| Compound | System | Method | Remark | net Bader charge on As in the ground state [e] | Bader charge difference Δq of As (defective minus pristine crystal) [e] |
|---|---|---|---|---|---|
| GaAs | complex formed by Se substituting for As and a H interstitial defect, charge 0, atom: As with 4 Ga at 2.42 to 2.46 Å, 3.0 Å from the defect | r2SCAN | - | -0.67 | 0.00 |
| CuAu-I ordered InGaAs₂ | complex formed by Be substituting for Ga and an As-site vacancy, In and Ga in alternate (001) planes (the real alloy is mostly random), charge 0, atom: As with 1 Be at 2.21 Å, 1 Ga at 2.46 Å and 2 In at 2.62 Å, 2.2 Å from the defect | r2SCAN | the vacancy's electrons may be shared out unevenly | -1.06 | -0.37 |